Computed values

r2SCAN ΔSCF on r2SCAN+rVV10 geometries run on AlN(0001) with 75% F coverage relative to the top-layer Al sites, surface Al atom (bonded to F and 3 N; 1.7 Å below the adsorbate-free surface's top heavy atom; one of 2 alike) beside reacted HBr (split into Br (on Al) and H (on F)), surface coverage 1.00 nm⁻² (remark: its lab check passed, but had no case like this; the slab has an unscreened polarization field; the slab's own field lowers the top's lines by roughly 0.55 eV against the substrate's; its calibration, in a metal, may not carry over; other products may be lower) finished: core-level Al 2p3/2 binding energy (from the vacuum level of the adsorbate-free surface, calibrated to one measured line) = 79.78 eV
r2SCAN ΔSCF on r2SCAN+rVV10 geometries run on pristine Al(111), surface Al atom (bonded to 9 Al, and to Cu of the adsorbate; 0.1 Å below the adsorbate-free surface's top heavy atom; one of 3 alike) beside the adsorbed product of the step Cu(acac)2 → Cu(acac)* + acac*, surface coverage 0.91 nm⁻² (remark: its lab check passed, but had no case like this; the product may have lower forms) finished: core-level Al 2p3/2 binding energy (from the Fermi level, calibrated to one measured line) = 72.43 eV, core-level Al 2p3/2 binding-energy shift (relative to the substrate's own line) = -0.22 eV, initial-state part of the Al 2p3/2 shift (relative to the substrate's own line) = -0.19 eV, final-state (screening) part of the Al 2p3/2 shift (relative to the substrate's own line) = -0.03 eV
r2SCAN ΔSCF on r2SCAN+rVV10 geometries run on fluorinated ZnO(101̄0) (wurtzite) with F at 11.9 per nm², Al atom (in AlCl2; bonded to 2 Cl, and to F and O of the surface) of reacted AlCl3 (split into AlCl2 (on F and O) and Cl (on Zn)), surface coverage 0.75 nm⁻² (remark: its lab check passed, but had no case like this; the surface is metastable, as it has a lower form; its calibration, in a metal, may not carry over; other products may be lower) finished: core-level Al 2p3/2 binding energy (from the vacuum level of the adsorbate-free surface, calibrated to one measured line) = 81.26 eV
PBEsol ΔSCF on r2SCAN+rVV10 geometries run on ruthenium (0001) bearing a complete H adlayer in the fcc positions, Al atom (in a molecule with no bond to the surface; bonded to 3 C) of intact adsorbed AlEt3, surface coverage 0.99 nm⁻² (remark: its lab check passed, but had no case like this; its calibration, in a metal, may not carry over; a charge-transfer final state, so the main line may lie higher) finished: core-level Al 2p3/2 binding energy (from the Fermi level, calibrated to one measured line) = 72.12 eV